DFT results

formula; method; remark; migration energy of the Cu–vacancy pair on Ir sites along [1-10] [eV]; migration energy of the Cu–vacancy pair on Ir sites along [11-1] [eV]; barrier to copper migration by an interstitial or interstitialcy mechanism along [1-10] [eV]
Cu diffusion along the Σ3 (112)[1-10] symmetric tilt grain boundary in fcc Ir; RPBE; the same calculation in r2SCAN missed its lab check; 1.47; 1.52; 1.12